DFT results

ZrAg<sub>2</sub>Si<sub>2</sub> in I4/mmm; DFT (r2SCAN); bulk modulus: 128 GPa
Sb<sub>2</sub>F<sub>7</sub> in P2<sub>1</sub>/m; DFT (r2SCAN); bulk modulus: 19 GPa
glaserite-type Rb<sub>3</sub>NaRu<sub>2</sub>O<sub>8</sub>; DFT (r2SCAN); bulk modulus: 30 GPa
tetragonal BaWO<sub>4</sub>; DFT (r2SCAN); bulk modulus: 63 GPa [observed: bulk modulus = 57 GPa]
La<sub>6</sub>Ir<sub>2</sub>O in P2<sub>1</sub>/c; r²SCAN+rVV10; bulk modulus: 56 GPa
Ca<sub>16</sub>Cr<sub>15</sub>VO<sub>48</sub> in P-1; r²SCAN+U; bulk modulus: 193 GPa
ScIn<sub>2</sub>S<sub>4</sub> in R-3m; r²SCAN+rVV10; bulk modulus: 36 GPa
Ti<sub>3</sub>NbO<sub>8</sub> in P2/m; DFT (r2SCAN); bulk modulus: 222 GPa
HgCd<sub>4</sub>Ga<sub>2</sub>Se<sub>8</sub> in P2; r²SCAN+rVV10; bulk modulus: 46 GPa
FeIr<sub>4</sub> in I4/m; DFT (r2SCAN); bulk modulus: 320 GPa
Zr2Ni2Ag in P4/mbm; DFT (r2SCAN); bulk modulus: 143 GPa
GdCu<sub>2</sub> in P6/mmm; DFT (r2SCAN); bulk modulus: 84 GPa
CsMn(SCN)<sub>3</sub> in P2<sub>1</sub>/c; r²SCAN+rVV10; bulk modulus: 17 GPa
Sr2IrZn in Amm2; r²SCAN+rVV10; bulk modulus: 42 GPa
YAsTe in Pnma; r²SCAN+D4; bulk modulus: 71 GPa
LiYGa<sub>4</sub> in P-6m2; r²SCAN+rVV10; bulk modulus: 71 GPa
Mn2CrSbO6 in R3; r²SCAN+U; bulk modulus: 165 GPa
Y<sub>12</sub>Ni<sub>6</sub>Ag in Im-3; DFT (r2SCAN); bulk modulus: 55 GPa
ErTiSi in P4/nmm; DFT (r2SCAN); bulk modulus: 99 GPa
CaZn7Sn8As16 in I-4; DFT (r2SCAN); bulk modulus: 59 GPa
Mg<sub>3</sub>Ti<sub>9</sub>O<sub>20</sub> in Cm; DFT (PBEsol); bulk modulus: 174 GPa
La<sub>4</sub>MgSi<sub>3</sub>O<sub>13</sub> in P6<sub>3</sub>; DFT (r2SCAN); bulk modulus: 126 GPa
Mn<sub>3</sub>WO<sub>6</sub> in R-3; r²SCAN+rVV10; bulk modulus: 142 GPa
Sr<sub>2</sub>PdSn<sub>6</sub> in Cmce; DFT (r2SCAN); bulk modulus: 51 GPa
Cu<sub>2</sub>ZrTe<sub>3</sub> in C2/m; DFT (r2SCAN); bulk modulus: 44 GPa
Ni<sub>5</sub>(PO<sub>4</sub>)<sub>4</sub> in P-1; DFT (r2SCAN); bulk modulus: 86 GPa
Na<sub>2</sub>W<sub>3</sub>O<sub>9</sub> in P-3m1; DFT (r2SCAN); bulk modulus: 241 GPa
Ca<sub>2</sub>Al<sub>3</sub>Ge in R-3m; DFT (r2SCAN); bulk modulus: 62 GPa
CaMoN<sub>2</sub> in P6<sub>3</sub>/mmc, no spin; DFT (r2SCAN); bulk modulus: 235 GPa
Ag<sub>40</sub>Au<sub>15</sub>Al in P1; DFT (PBEsol); bulk modulus: 132 GPa
Sr<sub>3</sub>GaGe<sub>3</sub> in Imm2; DFT (r2SCAN); bulk modulus: 45 GPa
NiGeO3 in R-3; DFT (r2SCAN); bulk modulus: 218 GPa